In5 N3 P2 (R-3m, rhombohedral)
functional: HSE06 hybrid DFT
ΔH<sub>f</sub>: 0.3 eV/atom